First-principles data

C11b NbSi2 (100) in I4/mmm, tetragonal, film thickness 8.2 Å by r²SCAN -> surface energy γ 2.36 J/m2